{"compound": "reaction Zn(NH2)2(g) → Zn(NH2)(g) + NH2(g)", "method": "PBE0-D3(BJ)//ωB97X-D3(BJ)", "remark": "not checked against measurements", "bond dissociation energy (BDE) at 0 K [eV]": 3.49}
{"compound": "clean TiN(100)", "system": "TiCl4 adsorbed on a full inhibitor layer of butanethiol (bound by BuSH → C4H9S* + ½ H2; 5.6 per nm²), 1.78 nm² cell", "method": "r2SCAN+rVV10", "remark": "the reference layer relaxed to a lower form", "closest Ti···H contact, Ti of the molecule to H of an inhibitor [Å]": 3.16, "height of the precursor Ti atom above the topmost heavy atom of the undisturbed layer [Å]": 3.5, "sum of the Bader net atomic charges over the adsorbed molecule [e]": -0.19}
{"compound": "hydroxylated monoclinic HfO2(-111), with 2.3 terminal OH and 2.3 bridging OH per nm²", "system": "surface Hf atom (bonded to 6 O, and to O of the adsorbate; 1.9 Å below the adsorbate-free surface's top heavy atom) beside the adsorbed product of the step O-Hf(NEt2)3* + H2O → O-Hf(NEt2)2(OH)* + HNEt2 (earlier: Hf(NEt2)4 binds at O-H and loses NEt2 as HNEt2), coverage 0.76 per nm²", "method": "r2SCAN ΔSCF on r2SCAN+rVV10 geometries", "remark": "its lab check passed, but had no case like this; its calibration, in a metal, may not carry over; the product may have lower forms; less sure for a transition metal in a compound", "Hf 4f7/2 binding energy (referenced to the vacuum level of the adsorbate-free surface, calibrated to one measured line) [eV]": 21.31}
{"compound": "H dissociation step SiH2OC(CH3)(CHC(CH3)(O))(ad) → SiHOC(CH3)(CHC(CH3)(O))(ad) + H(ad) on the Si-terminated IrSi(011) slab (bulk cell with b < a < c)", "method": "optB88-vdW//rev-vdW-DF2", "remark": "the same calculation in rev-vdW-DF2 missed its lab check", "transition-state energy relative to the adsorbed reactant [eV]": 0.15}
{"compound": "hexagonal SiC (4H, P6₃mc) containing 3.8×10²⁰ Sb atoms/cm³ in place of 0.781% of the Si atoms", "system": "periodic array of neutral dopants, site beside 4 C (hexagonal), at the undoped r2SCAN lattice, site symmetry 3m", "method": "r2SCAN meta-GGA", "remark": "not checked against measurements; another form is close in energy, and other methods may prefer it", "(c − c₀)/c₀ expected on cell optimisation [%]": 0.124, "relative linear expansion perpendicular to c expected on cell optimization [%]": 0.117, "linear lattice strain per unit dopant concentration [Å^3]": 3.16, "calculated lattice-strain component of ΔEg upon doping [eV]": 0.000}
{"compound": "a-InGaZnO (In:Ga:Zn = 4:2:3)", "system": "O atom (bonded to 1 In, 1 Ga and 1 Zn; 1.96 Å from the defect) at interstitial H (charge +1; as a hydroxyl; nearest metals Zn at 2.5 Å, In at 2.6 Å, In at 2.9 Å, In at 3.1 Å and Ga at 3.2 Å)", "method": "HSE06 on r2SCAN geometries", "remark": "such values missed their lab check; a learned potential made the glass", "¹⁷O quadrupole coupling constant (C_Q) [MHz]": 4.15}
{"compound": "cyclo[C(CHCH3)CHCHCHCHCH]_ad + O_ad → cyclo[C(CHCH2)CHCHCHCHCH]_ad + OH_ad on the (0001) surface of Ru", "method": "harmonic transition-state theory on r2SCAN+rVV10//rev-vdW-DF2", "remark": "the same calculation in rev-vdW-DF2 missed its lab check on barriers", "log10 k_fwd (s⁻¹ per site, unit coverages) at 200 °C": -3.5, "log10 k_fwd (s⁻¹ per site, unit coverages) at 300 °C": -0.7, "log10 k_fwd (s⁻¹ per site, unit coverages) at 400 °C": 1.2, "log10 of the reverse rate constant in s⁻¹ at 300 °C, per site at unit coverages": 1.8}
{"compound": "gas-phase dissociation Si(NMe2)⁺ → Si + NMe2⁺", "method": "ωB97M-V//ωB97X-D3(BJ)", "remark": "not checked against measurements; a ground state's spin is unsure; the ion is taken intact, though it has a lower isomer", "ΔE_diss(0 K) [eV]": 6.52}
{"compound": "gaseous MoO2ClI", "system": "name: chloroiododioxomolybdenum", "method": "ωB97M-V//ωB97X-D3(BJ)", "remark": "not checked against measurements; unsure, as CCSD(T) disagrees; probably a little low, as the bonds to iodine come out too short", "first VDE of the corresponding monoanion [eV]": 3.34}
{"compound": "lone Sb atom on a free-standing graphene sheet with a 555777-type double vacancy", "method": "r2SCAN+rVV10", "remark": "this method missed its lab check", "binding energy at the most stable site, relative to the free atom (positive = bound) [eV]": 0.81, "transition-state energy relative to the isolated atom, for passage through the sheet [eV]": 5.20, "lowest-energy-site energy with respect to bulk antimony [eV]": 1.99, "ETS for penetration vs. bulk Sb [eV]": 7.99, "relative energy of the deepest site (zero: adatom on pristine sheet) [eV]": -0.64, "energy change from an adatom on the pristine sheet to the transition state for crossing the sheet [eV]": 5.36}
{"compound": "single Na atom on freestanding pristine monolayer 1H-MoSe2", "method": "HSE06+rVV10 on r2SCAN+rVV10 geometries", "remark": "the same calculation in r2SCAN+rVV10 missed its lab check", "binding energy at the most stable site, relative to the free atom (positive = bound) [eV]": 1.16, "transition-state energy relative to the isolated atom, for passage through the sheet [eV]": 4.36}
{"compound": "amorphous Si2N2O", "system": "reaction Si-N + NH3 → Si-NH2 + H-N of one molecule with one Si-N bond, at one 1.72 Å bond picked as typical, with the attacked Si bonded to 4 N, and the leaving N to 3 Si at angles of 118° and 128° to the bond", "method": "PBE0-D3(BJ) on r2SCAN+rVV10 geometries", "remark": "barely checked against measurements; a learned potential made the glass; probably about 0.2 eV too low, to judge by coupled cluster on molecules; the attacked bond doesn't fully break", "saddle-point energy (isolated molecule + pristine glass taken as zero) [eV]": 2.55, "ΔE‡ relative to the molecule's lowest minimum beside the bond [eV]": 1.97}
{"compound": "gas-phase reaction MgCp2 + HF → MgCpF + CpH", "method": "r2SCAN-D4//PBE0-D3(BJ)", "remark": "not checked against measurements", "ΔH_rxn at 298 K [kJ mol⁻¹]": -22.3}
{"compound": "cubic Y2O3", "space_group": "Ia-3", "system": "atom: Y with 6 O at 2.28 Å", "method": "r2SCAN ΔSCF", "remark": "such values missed their lab check", "Y 3d core-level shift with respect to the site-averaged pristine bulk value [eV]": 0.08}
{"compound": "prereaction complex for the insertion TiF4(g) + SiCl2(g) → Ti(SiCl2F)F3(g)", "system": "singlet", "method": "r2SCAN-D4//ωB97X-D3(BJ)", "remark": "not checked against measurements", "enthalpy at 298 K with respect to the infinitely separated reactants [kJ mol⁻¹]": -42.4}
{"compound": "W", "space_group": "Im-3m", "system": "Al on W's site", "method": "DFT (PBEsol)", "remark": "this method missed its lab check", "formation energy relative to the unstrained crystal at -1.5% hydrostatic volume strain [meV]": -46, "formation energy relative to the unstrained crystal at +1.5% hydrostatic volume strain [meV]": 37, "ΔEf at -2% biaxial strain in the (110) plane [meV]": -100, "ΔEf at +2% biaxial strain in the (110) plane [meV]": 31, "ΔE^f (σ ∥ [100], ε = -1%) [meV]": -20, "ΔE^f (σ ∥ [100], ε = +1%) [meV]": 5}
{"compound": "C", "space_group": "Fd-3m", "system": "Nb on C's site", "method": "HSE06 hybrid DFT", "closest niobium–carbon distance, charge state +1 [Å]": 1.82, "off-centre displacement of the Nb atom at charge +1 [Å]": 0.53, "closest niobium–carbon distance, charge state 0 [Å]": 1.86, "off-centre displacement of the Nb atom at charge 0 [Å]": 0.10, "closest niobium–carbon distance, charge state -1 [Å]": 1.88, "off-centre displacement of the Nb atom at charge -1 [Å]": 0.02}
{"compound": "H interstitial in amorphous In-Zn-O (In:Zn = 1:3)", "system": "153-atom sample no. 3", "method": "HISS", "remark": "a learned potential made the glass; not checked against measurements", "charge transition level ε(+1/-1) below the CBM using the lowest-energy site of each charge state (-1 state restricted to the hydride) [eV]": -1.01, "energy of the conduction band minimum relative to the (+1/-1) transition level, between each charge state's most favourable site [eV]": -0.89}
{"compound": "water-solvated [Fe(C3H2O4)(H2O)4] complex", "system": "octahedral, quintet, ligand bound by 2 carboxyl O; ligand, in any protonation state: malonate", "method": "B3LYP-D4/C-PCM with no outer waters", "bond distance from iron to the nearest carboxyl oxygen of the ligand [Å]": 2.031, "maximum bond length d(Fe–O) to the ligand's carboxyl oxygen [Å]": 2.106, "min. Fe–water bond length [Å]": 2.171, "longest Fe–O(H2O) bond [Å]": 2.214}
{"compound": "a 2-atom Mo cluster on bare AlN(10-10)", "system": "lowest form found, unreacted with the surface", "method": "rev-vdW-DF2", "remark": "the same calculation in r2SCAN+rVV10 missed its lab check; a cluster changed between flat and heaped in this method", "average adatom–adatom binding energy per atom of the cluster, isolated-adatom reference (positive = attractive) [eV]": 1.43, "E_detach (one atom to an isolated adatom) [eV]": 2.86, "energy per metal atom referenced to the bulk phase of the metal [eV]": 2.57, "average energy per atom needed to remove all atoms of the cluster from the surface to vacuum as free atoms [eV]": 4.19}
{"compound": "the aqueous cleavage of the Si-N bond of SiH(OH)2-NHSiH3 (a cluster model of silicon nitride) by acid hydrolysis with H3O⁺", "system": "3 further explicit waters, etchant at 1 mol/L, associative path", "method": "ωB97M-V/SMD//B3LYP-D4", "remark": "this method missed its lab check; the vibrations don't confirm a saddle; ωB97M-V's Si-N barriers are far below those from measured etch rates", "gas-phase ΔEel part of the activation Gibbs energy at 25 °C [kJ mol⁻¹]": -90.7, "implicit solvation contribution to the free energy barrier at 25 °C [kJ mol⁻¹]": 54.9, "ΔZPVE term in ΔG‡ (25 °C) [kJ mol⁻¹]": 17.2, "thermal enthalpy correction to ΔG‡ (excluding ZPE) at 25 °C [kJ mol⁻¹]": -3.9, "entropy correction (-TΔS) to the Gibbs activation energy at 25 °C [kJ mol⁻¹]": 60.6}
{"compound": "wet-etch step in which HF in water breaks the Sn-O bond of the SnO2 cluster model Sn(OH)3-OSn(OH)3", "system": "no further explicit waters, etchant at 1 mol/L, a path on which the metal first binds the new group", "method": "PBE0-D3(BJ)/SMD//B3LYP-D4", "remark": "this method missed its lab check; the change with temperature is unreliable; the metal has fewer neighbors than in many solids, so may react far more easily than its film; the metal may hold too few waters; ωB97M-V's barriers on metals are below measured ones; forms with a further bridge, which can be much lower, were left out", "base-10 logarithm of the per-bond Eyring rate in s⁻¹ at 80 °C and an etchant concentration of 1 mol L⁻¹": 4.0}
{"compound": "Al(N(CH3)2)3 adsorbed on Al-terminated Al3Ta(110)", "method": "detailed balance with unit sticking on r2SCAN+rVV10//rev-vdW-DF2", "remark": "the same calculation in rev-vdW-DF2 missed its lab check on binding energies", "log10 of the rate constant for desorption in s⁻¹ at 200 °C": -13.1, "log10 of the rate constant for desorption in s⁻¹ at 300 °C": -7.4, "log10 of the rate constant for desorption in s⁻¹ at 400 °C": -3.4}
{"compound": "H/Si(110) (H-capped everywhere but the reacting site)", "system": "band of the Ge-H stretch of GeH bonded to Ge and two Si (one mode per cell) at the reacting site after the step SiH2Cl2(g) → SiHCl2* + H* (at two bonded surface atoms (bare Ge and bare Ge)), 1.3 nm² cell", "method": "DFT (PBEsol)", "remark": "the product may have lower forms", "harmonic frequency [1/cm]": 2014}